{"compound": "(010) Co5Fe surface", "space_group": "#65", "system": "15.8-Å-thick slab", "method": "HSE06 hybrid DFT", "remark": "doubtful", "degree of spin polarisation around EF [%]": -40.81}
{"compound": "Ag2BaF8Ir", "space_group": "#10", "method": "r2SCAN meta-GGA", "degree of spin polarisation around EF [%]": -53.94, "highest spin moment of any atom [μ_B]": 0.550}
{"compound": "(110) Al3Co2Cu surface", "space_group": "#123", "system": "4.0-Å-thick slab", "method": "DFT (PBEsol)", "remark": "doubtful", "degree of spin polarisation around EF [%]": -36.85}
{"compound": "F5NiRb2", "space_group": "#123", "system": "neutral F self-interstitial, 32-atom supercell", "method": "DFT (PBEsol)", "remark": "doubtful: the k-mesh, or the interpolation on it, may be too coarse", "degree of spin polarisation around EF [%]": 11.67, "net μ_spin per cell [μ_B]": 0.162, "highest spin moment of any atom [μ_B]": 0.113}
{"compound": "LaCoBC", "space_group": "P4/nmm", "system": "(001) surface, 7.7 Å film", "method": "r2SCAN meta-GGA", "remark": "doubtful", "degree of spin polarisation around EF [%]": -67.07}
{"compound": "Ca5Ir3O12", "space_group": "P-62m", "system": "Co substituting for Ir, 1 in 6", "method": "DFT (PBEsol)", "degree of spin polarisation around EF [%]": -4.72, "net μ_spin per cell [μ_B]": 0.861, "highest spin moment of any atom [μ_B]": 2.167}
{"compound": "fluorite plutonia", "system": "neutral interstitial Li atom, 24-atom supercell", "method": "HSE06 hybrid DFT", "remark": "doubtful", "degree of spin polarisation around EF [%]": 100}
{"compound": "CeAu4ZnGa", "space_group": "I-4m2", "method": "DFT (PBEsol)", "degree of spin polarisation around EF [%]": 41.09, "highest spin moment of any atom [μ_B]": 0.499, "G_VRH [GPa]": 31.57, "VRH-averaged elastic modulus E [GPa]": 87.29, "max. Γ phonon freq. (computed cell) [cm^-1]": 203.1, "isotropic Poisson ratio (VRH)": 0.383}
{"compound": "(100) Co3Ni surface", "space_group": "#139", "system": "3.5-Å-thick slab", "method": "r2SCAN meta-GGA", "remark": "doubtful", "degree of spin polarisation around EF [%]": -75.52}
{"compound": "(100) Al2EuGa2 surface", "space_group": "#139", "system": "8.4-Å-thick slab", "method": "HSE06 hybrid DFT", "degree of spin polarisation around EF [%]": -7.29, "highest spin moment of any atom [μ_B]": 7.043}
{"compound": "(110) Cr2Hf3N5 surface", "space_group": "#139", "system": "8.8-Å-thick slab", "method": "r²SCAN+rVV10", "remark": "doubtful", "degree of spin polarisation around EF [%]": 9.45}
{"compound": "(110) NiPt3 surface", "space_group": "#47", "system": "4.4-Å-thick slab", "method": "DFT (PBEsol)", "remark": "doubtful", "degree of spin polarisation around EF [%]": -36.43}
{"compound": "NbO8TiW", "space_group": "#38", "system": "Zr incorporated on the Nb sublattice, substitution level 1/4", "method": "DFT (PBEsol)", "degree of spin polarisation around EF [%]": -40.47}
{"compound": "(110) Fe3Ni2Pt surface", "space_group": "#123", "system": "3.6-Å-thick slab", "method": "DFT (PBEsol)", "remark": "doubtful", "degree of spin polarisation around EF [%]": -56.60}
{"compound": "Sc5IrIn4", "space_group": "P4/mmm", "system": "(110) surface, 8.9 Å film", "method": "HSE06 hybrid DFT", "remark": "doubtful: the cells may be in different spin or electronic states, so their differences needn't come from the stated change", "degree of spin polarisation around EF [%]": -7.36}
{"compound": "Sr3Ti2RuO9", "space_group": "Cmmm", "system": "Nb substituting for Ti, 1 in 4", "method": "DFT (PBEsol)", "remark": "doubtful", "degree of spin polarisation around EF [%]": -6.51}
{"compound": "VIrCoAl", "space_group": "F-43m", "system": "neutral Al vacancy, 32-atom cell", "method": "r2SCAN meta-GGA", "remark": "doubtful: the average over energy may be far from the value at the Fermi level itself, and can even change the other way", "degree of spin polarisation around EF [%]": 81.88}
{"compound": "(10-10) Al5Co surface", "space_group": "#164", "system": "7.3-Å-thick slab", "method": "r2SCAN meta-GGA", "remark": "doubtful", "degree of spin polarisation around EF [%]": -3.38}
{"compound": "CrS4V2", "space_group": "#2", "system": "I incorporated on the S sublattice (5-fold site), substitution level 1/16", "method": "r2SCAN meta-GGA", "remark": "doubtful", "degree of spin polarisation around EF [%]": -2.63, "highest spin moment of any atom [μ_B]": 2.840}
{"compound": "LaY2Fe4Ni5", "space_group": "C2", "method": "BEEF-vdW", "degree of spin polarisation around EF [%]": -54.19, "highest spin moment of any atom [μ_B]": 2.391}
{"compound": "Mo3Se8V", "space_group": "#25", "system": "neutral Se monovacancy (site 2 of 4), 24-atom supercell", "method": "HSE06 hybrid DFT", "degree of spin polarisation around EF [%]": -34.98, "net μ_spin per cell [μ_B]": 1.997, "highest spin moment of any atom [μ_B]": 1.568}
{"compound": "Rh7Ni", "space_group": "Fm-3m", "system": "neutral Ni vacancy, 32-atom cell", "method": "DFT-LDA", "remark": "doubtful: the smearing may have much effect on the result", "degree of spin polarisation around EF [%]": -0.76, "net μ_spin per cell [μ_B]": 1.857, "highest spin moment of any atom [μ_B]": 0.242}
{"compound": "(100) MnNi5 surface", "space_group": "#65", "system": "7.0-Å-thick slab", "method": "vdW-DF-cx", "remark": "doubtful", "degree of spin polarisation around EF [%]": -52.26}
{"compound": "GeNi8", "space_group": "#139", "system": "neutral Ni monovacancy (next to 1 Ge and 11 Ni), 27-atom supercell", "method": "r²SCAN+rVV10", "remark": "doubtful: the average over energy may be far from the value at the Fermi level itself, and can even change the other way", "degree of spin polarisation around EF [%]": -59.32}